{"compound": "hafnium lead carbide MAX phase", "method": "DFT-PBEsol", "volume [Å³/atom]": 17.6}
{"compound": "Li4Si2SeS5", "space_group": "P1", "method": "DFT-r2SCAN", "remark": "doubtful", "hole mass (harmonic mean over directions) [m_e]": 1.918}